compound & symmetry & system & theory & remark & density of states within about 0.2 eV of the Fermi energy [states/eV per atom] \\
\hline
Pd1 Pt2 Se6 & P$\bar{3}$1m, No. 162 & - & r²SCAN+D3(BJ) & - & 0.236 \\
CaYPt4Sn2 & P-6m2 & (11-20) surface, 6.8 Å film & GGA-PBEsol & doubtful & 0.531 \\
nickel disulphide & - & (100) film, roughly 9 Å in thickness, outermost S sites occupied by Te & SOGGA & - & 0.666 \\
(11$\bar{2}$0)-oriented Cu2 Ni1 Sr1 surface & R3m, No. 160 & 8.2 Å thick & GGA-PBEsol & - & 0.469 \\